DFT results

At the HSE03 level, the (1 0 0) Cs2CaCl2I2 surface [I4/mmm, tetragonal] (10.8 Å thick film) shows a VBM depth below vacuum of 5.96 eV.